DFT results

The band of the antisymmetric N-C stretch of CH3 bonded to N (3 modes per cell) at the reacting site after the step O-H* + Hf(NMe2)4 → O-Hf(NMe2)3* + HNMe2 on Si0.5Ge0.5(100), with OH on each dimer's Si and H on its Ge, on alternate sides of the row (1.2 nm² cell) was studied in rev-vdW-DF2 (remark: not checked against measurements; one random arrangement of the alloy; the product may have lower forms), where its infrared intensity (per cell, field normal to the surface) equals 33 km/mol.
The S–Si complex (S_O–Si_Hf) in monoclinic HfO2 [P2_1/c] (charge +1, spin 1/2, on the O site with 4 Hf at a mean 2.20 Å, about C1 symmetry, nucleus: S with 1 Si at 2.18 Å, 1 O at 2.35 Å and 3 Hf at 2.57 to 2.76 Å, part of the defect and with the most spin) was studied in DD-PBE0 on HSE06 geometries (remark: this charge is never the stable one; the isotropic part lacks core polarization), where its isotropic ³³S hyperfine coupling a equals 31.1 MHz and its axial ³³S hyperfine coupling b (A∥ = a + 2b) equals 51.7 MHz.
An O atom (bonded to 3 Ga; 3.27 Å from the defect) at interstitial H (charge +1; as a hydroxyl; nearest metals Ga at 2.4 Å, Ga at 2.5 Å, Ga at 2.7 Å, Ga at 2.7 Å and In at 3.5 Å) in amorphous indium gallium oxide with an atomic In:Ga ratio of 1:5 was studied in HSE06 on r²SCAN geometries (remark: such values missed their lab check; a learned potential made the glass; includes a lasting rearrangement of the glass), where its quadrupole coupling C_Q of ¹⁷O equals 5.06 MHz.
Within rev-vdW-DF2, the reaction CH3CH(CH3)OH* → CH3CH(CH3)O* + H* on Ir(111) precovered with 1.9 (Cp) per nm² (1.61 nm² cell) (remark: this method missed its lab check on clean surfaces' barriers; the layer has a lower arrangement that the search missed; it binds differently on the clean surface; the clean surface's cell may differ in width) is found to have an energy of the transition state less that on the clean surface, both relative to the gas of 0.06 eV.
the aqueous cleavage of the Si-C bond of SiF3-CH=CH2 (a cluster model of a low-k film, as made or after a plasma) by acid hydrolysis with H3O⁺ (3 further explicit waters, etchant at 1 mol/L, an alternative to the lowest path found, associative path) was studied in r²SCAN-D4/SMD//B3LYP-D4 (remark: this method missed its lab check; probably too high, as the hydronium must stay beside the bond), where its Gibbs energy barrier at 25 °C (largest rise from the reactants or any minimum reached first) equals 126.1 kJ/mol.
an isolated Ir adatom at the B-type step (triangular microfacet) on Pt(111) was studied in PBEsol (remark: the same calculation in r2SCAN+rVV10 missed its lab check on barriers; functionals disagree on its spin), where its hopping barrier on the upper terrace equals 0.276 eV, its hopping barrier along the step's foot equals 0.843 eV, its barrier for descending the step by a hop, from its upper edge equals 0.860 eV, its Ehrlich-Schwoebel barrier by a hop (descent saddle less terrace saddle) equals 0.212 eV, its barrier for descending the step by exchange, from its upper edge equals 0.459 eV and its Ehrlich-Schwoebel barrier by exchange (descent saddle less terrace saddle) equals -0.189 eV.
Within r2SCAN, a silicon vacancy with 3 added hydrogen atoms near the interface of Si2N2O on silicon(001) (3.5 Å into the Si from interface 1) (remark: one site in one model; a nearby site is lower; a lower state of another sort isn't counted; a broken-symmetry spin state; includes a wider rearrangement of the stack; not checked against measurements) is found to have a binding energy (positive if bound) relative to 3 free H atoms (Fermi level at the CBM of Si) of 9.93 eV.
Within HSE06 on r²SCAN geometries, a Zn atom (bonded to 4 O; 3.06 Å from the defect) at interstitial H (charge +1; as a hydroxyl; nearest metals Ga at 2.4 Å, Zn at 2.4 Å, Ga at 3.0 Å, Zn at 3.1 Å and Zn at 3.5 Å) in amorphous gallium zinc oxide with an atomic Ga:Zn ratio of 1:1 (remark: such values missed their lab check; a learned potential made the glass) is found to have a quadrupole coupling C_Q of ⁶⁷Zn of 38.0 MHz.
The reaction HI(g) → I(surface) + 1/2 H2(g) on initially bare 4H-SiC(11-20), after adsorbing 7.5 I per nm² (1.07 nm² cell) was studied in RPBE//r²SCAN+rVV10 (remark: r2SCAN+rVV10 missed its lab check on metals), where its mean reaction energy (from zero up to this coverage) equals -0.47 eV.
A C atom (bonded to 3 Si at 1.79 Å; 2.2 Å from the defect's centre; 3.9 Å into the 4H-SiC from the interface at the Si face (0001) of 4H-SiC) at a Si vacancy with added 2 H (charge -2; 3.4 Å into the 4H-SiC from the interface at the Si face (0001) of 4H-SiC) in a stack of SiO2/4H-SiC (polar faces) was studied in HSE06 ΔSCF (remark: atoms' shifts narrowly missed their lab check; one small model of the interface), where its core-level C 1s binding-energy shift (relative to the mean line inside the 4H-SiC without the defect) equals -2.59 eV.
The band of the bend of NH bonded to two Si (the lower in wavenumber of 2 such; one mode per cell) at the reacting site after the step N-H* + N-Hf(NH2)3* → (N)2Hf(NH2)2* + NH3 (earlier: HfCl4 binds at N-H and loses Cl as HCl, then NH3 replaces the grafted group's Cl with NH2, releasing HCl (three times)) on β-Si3N4(0001) with 6.0 NH2/nm² and 6.0 NH/nm² (1.5 nm² cell) was studied in rev-vdW-DF2 (remark: such values missed their lab check in r2SCAN+rVV10; the product may have lower forms; less sure, as it couples to atoms that were held), where its harmonic wavenumber equals 694 cm-1.
An O atom (neighbours Zn at 1.90 Å (which has 3 O), Zn at 1.94 Å (4 O), Zn at 1.98 Å (4 O), Zn at 2.03 Å (4 O); 3.02 Å from the defect) at an O vacancy (charge 0; the missing O was bonded to 1 In and 3 Zn; nearest metals In at 2.1 Å, Zn at 2.2 Å, Zn at 2.5 Å, Zn at 2.7 Å and Zn at 3.1 Å) in amorphous indium zinc oxide with an atomic In:Zn ratio of 1:5 was studied in HSE06 ΔSCF on r²SCAN geometries (remark: not checked against measurements; a learned potential made the glass; it may ionize in a larger cell), where its core-level O 1s binding-energy shift (relative to its element's mean in the defect-free film) equals 0.43 eV.
Within HSE06, Al2O3/Al0.25Ga0.75N(0001) with N_O near the interface (4.7 Å into the amorphous Al2O3 from interface 1, the Ga face, (0001), of Al0.25Ga0.75N against Al2O3, at a site bonded to 3 Al) (remark: one site in one model; a metastable level; includes a wider rearrangement of the stack; this method missed its lab check; includes rebonding) is found to have a vertical level above valence band of Al0.25Ga0.75N (charge +2 to +1) of 3.30 eV, a relaxation energy after the vertical transition (charge +2 to +1) of 1.86 eV and a mass-weighted displacement ΔQ between the charge states (+2/+1) of 10.5 amu^½ Å.
Within PBE0-D3(BJ)/SMD//B3LYP-D4 with no outer waters and a literature proton hydration energy, the loss of H⁺ from [Y(H3SiO4)(H2O)7]²⁺ to form [Y(H3SiO4)(OH)(H2O)6]⁺ in aqueous solution (ligand, in any protonation state: silicate) (remark: the same calculation in ωB97M-V/SMD missed its lab check; the method's mean absolute error on like measurements is 4.1 log units) is found to have a pKa at 25 °C of 9.2.
Within HSE06 on r²SCAN geometries, a Zn atom (bonded to 5 O at 1.91 to 2.36 Å) in amorphous In-Zn oxide (In:Zn = 2:1) (defect-free, quenched sample 8) (remark: such values missed their lab check; a learned potential made the glass) is found to have a quadrupole coupling C_Q of ⁶⁷Zn of -23.7 MHz.
Within r²SCAN+rVV10, a slab model of the orthorhombic Pca21 ZrO2 (011) surface (free-standing, 8 cation layers) (polar axis c, with 3 × (O replaced by 2 F) on each face per 38 Å² cell) (remark: not checked against measurements) is found to have a spacing between cation layers 1 and 2 (counted from the polarization's positive face) of 1.596 Å.
Within rev-vdW-DF2, an adlayer of Cp on Al-terminated Ni2Al3(10-11) (1.93 nm² cell) (remark: not checked against measurements; at best metastable in rev-vdW-DF2; a forced packing, past saturation) is found to have a mean formation energy per adsorbate (6.2 per nm², against CH4(g) and H2(g)) of 6.25 eV.
Within HSE06 ΔSCF on r²SCAN geometries, a Ga atom (neighbours O at 1.87, 1.87 and 1.93 Å; H at 1.55 Å; nearest metal Zn at 2.80 Å; 1.55 Å from the defect) at an O vacancy holding two H (charge 0; as two H on metals; the missing O was bonded to 2 Ga and 1 Zn; nearest metals Ga at 1.7 Å, Ga at 1.9 Å, Zn at 2.0 Å, Zn at 3.0 Å and Ga at 3.1 Å) in amorphous gallium zinc oxide with an atomic Ga:Zn ratio of 2:1 (remark: not checked against measurements; a learned potential made the glass) is found to have a core-level Ga 2p binding-energy shift (relative to its element's mean in the defect-free film) of -0.27 eV.
zinc-doped InAlP2 (P-4m2) with [Zn_In] = 1.4×10²¹ cm⁻³ (12.5% of that sublattice) (ordered alloy, periodic array of neutral dopants, at the undoped r2SCAN lattice, no spin-orbit coupling) was studied in r2SCAN (remark: not checked against measurements), where its band velocity relative to the undoped band's (corrected for the array's band folding, at the Fermi surface) equals 1, its spectral weight kept by the unfolded band (at the Fermi surface) equals 89 %, its share of the band on Zn (at the Fermi surface) equals 5.1 % and its share of the band on the replaced atom before doping (at the Fermi surface) equals 2.2 %.
Be_i at the ⟨c⟩ screw threading dislocation core in AlN [P6_3mc] (Burgers vector [0001], line along [0001], lowest core structure found, one defect per 10.0 Å of line) was studied in HSE06 on r²SCAN geometries (remark: not checked against measurements), where its most stable charge state (at the core, Fermi level at mid-gap) equals 0.00 e, its most stable charge state (in the bulk, Fermi level at mid-gap) equals 2 e, its transition level above the bulk valence band (+2/0, at the core) equals 2.30 eV, its transition level above the bulk valence band (0/-1, at the core) equals 3.53 eV, its transition level above the bulk valence band (+2/+1, in the bulk) equals 3.64 eV and its transition level above the bulk valence band (+1/0, in the bulk) equals 4.36 eV.
the second transition state in the aqueous cleavage of the Si-O bond of SiF3-OSiH3 (a cluster model of SiO2) by HF2⁻ (6 further explicit waters, etchant at 1 mol/L, associative path; at this point: Si-F forms and H transfer) was studied in B3LYP-D4/C-PCM, where its Si-O distance (bond to the leaving group) equals 1.682 Å, its magnitude of the imaginary frequency equals 76 cm-1, its Si-F distance (forming bond) equals 2.758 Å and its angle between the forming bond and the bond to the leaving group equals 76 degrees.
interstitial H near the HfO2/InP(001) interface, the InP being In-terminated (0.5 Å into the amorphous HfO2 from interface 2, the lower cation-terminated (001) face of InP against HfO2, bonded to 1 H at charge +1, bonded to 1 Hf + 1 In at charge -1) was studied in TASK (remark: one site in one model; one charge is only metastable; the defect moves or rebonds away from this site; a charge may be bound only by the small cell; the same calculation in HSE06 missed its lab check), where its transition level above valence band of InP (+1/0) equals 1.92 eV and its transition level above valence band of InP (0/-1) equals 1.79 eV.
The band of the Ge-Si stretch of SiH bonded to two Cl and Ge (one mode per cell) at the reacting site after the step SiH2Cl2(g) → SiHCl2* + H* (at two bonded surface atoms (bare Ge and bare Ge)) on otherwise H-terminated Ge(110) (1.4 nm² cell) was studied in rev-vdW-DF2 (remark: not checked against measurements; the product may have lower forms), where its infrared intensity (per cell, field normal to the surface) equals 0.3 km/mol.
A C atom (in a molecule with no bond to the surface; bonded to 3 H and C; one of 2 alike) of intact adsorbed SiMe3(NEt2) on hydroxylated (0001) surface of α-Al2O3 with a bridging OH density of 15.3 nm⁻² (coverage 0.73 per nm²) was studied in PBEsol ΔSCF on r²SCAN+rVV10 geometries (remark: not checked against measurements), where its core-level C 1s binding-energy shift (relative to C bonded to 3 H and C in gaseous SiMe3(NEt2)) equals -0.65 eV.
Within PBE0-D3(BJ) on r²SCAN+rVV10 geometries, the reaction B-N + HBr → B-Br + H-N of one molecule with one B-N bond in sp²-hybridized amorphous BN (at one 1.48 Å bond picked as typical, with the attacked B bonded to 3 N, and the leaving N to 3 B at angles of 105° and 108° to the bond) (remark: not checked against measurements; the glass is a bond-switching model) is found to have an energy of the molecule beside the bond before it reacts (relative to the free gas and the empty glass) of -0.05 eV.
The Al–Fe complex (Al_Ga–Fe_Ga) in wurtzite GaN (net spin 5 μB at charge 0 and 4 μB at charge -1) was studied in DD-r²SCAN (remark: such values missed their lab check), where its relaxation energy (charge 0, from the geometry of charge -1) equals 0.58 eV, its Huang Rhys factor (charge 0, from the geometry of charge -1) equals 8.0, its effective phonon energy (charge 0, along the 0/-1 configuration coordinate) equals 67 meV, its relaxation energy (charge -1, from the geometry of charge 0) equals 0.56 eV, its Huang Rhys factor (charge -1, from the geometry of charge 0) equals 8.1 and its effective phonon energy (charge -1, along the 0/-1 configuration coordinate) equals 63 meV.
The reaction As-Se + NH3 → As-NH2 + H-Se of one molecule with one As-Se bond in amorphous-phase As2Se3 (at one 2.41 Å bond picked as typical, with the attacked As bonded to 3 Se, and the leaving Se to 2 As at an angle of 94° to the bond) was studied in PBE0-D3(BJ) on r²SCAN+rVV10 geometries (remark: barely checked against measurements; a learned potential made the glass; probably about 0.2 eV too low, to judge by coupled cluster on molecules; a higher saddle may lie on the way), where its transition-state energy (relative to the free gas and the empty glass) equals 1.41 eV.
magnesium and hafnium co-doped AlN, hexagonal BN-like polymorph with planarity enforced, 16.7% and 16.7% of cation sites respectively (clamped to the wurtzite phase's (0001) plane at +1% biaxial strain, one quasi-random Al32Mg8Hf8N48 cell) was studied in HSE06 on r²SCAN+rVV10 geometries (remark: not checked against measurements), where its energy relative to the wurtzite film equals 195.0 meV per formula unit.
Within PBE0-D3(BJ)/SMD//B3LYP-D4, the aqueous cleavage of the Ge-O bond of Ge(OH)3-OGe(OH)3 (a cluster model of GeO2) by HF2⁻ (6 further explicit waters, etchant at 1 mol/L, associative path) (remark: this method missed its lab check; in ωB97M-V/SMD it lies below a neighboring minimum, so is no barrier from that side; the vibrations don't confirm a saddle) is found to have a Gibbs energy of the third transition state relative to the separated reactants (Ge-O breaks, 25 °C) of 11.4 kJ/mol.
Within PBE0-D3(BJ)/SMD//B3LYP-D4, the oxidation by H2O2(aq) combined with F⁻ of the germanium-silicon bond in the GeH(OH)2-SiH3 cluster used to model SiGe (3 further explicit waters, etchant at 1 mol/L, its parts already together, multistep oxidation) (remark: this method missed its lab check; ωB97M-V's barriers for Ge and SiGe are far above those from measured etch rates) is found to have a Gibbs energy barrier at 25 °C (largest rise from the reactants or any minimum reached first) of 61.5 kJ/mol and a log10 of the Eyring rate per bond in s⁻¹ (25 °C, 1 mol/L of preassociated etchant) of 2.0.
Within r²SCAN on HSE06 geometries, the F–vacancy complex (F_O–Vac_Hf) in hafnon (HfSiO4) (charge 0, spin 1/2, about C1 symmetry, nucleus: Hf with 8 O at 2.11 to 2.27 Å, 4.17 Å from the atom with the most spin) (remark: this charge is never the stable one) is found to have a net spin on the atom (in its Voronoi cell) of 0.000 electrons.
CHNH* → CNH* + H* on the Al-terminated NiAl(100) surface was studied in harmonic transition-state theory on r²SCAN+rVV10//rev-vdW-DF2 (remark: the same calculation in rev-vdW-DF2 missed its lab check on barriers), where its log10 of the forward rate constant in s⁻¹ (200 °C) equals -3.7, its log10 of the forward rate constant in s⁻¹ (300 °C) equals -0.7, its log10 of the forward rate constant in s⁻¹ (400 °C) equals 1.4 and its log10 of the backward rate constant in s⁻¹ (300 °C, per site at unit coverages) equals 2.3.